First-principles data

WC gives hexagonal tantalum nitride (TaN) (No. 194) a density of states within about 0.2 eV of the Fermi level of 0.258 states/eV per atom and a mean Fermi velocity of 4.930 10⁵ m/s.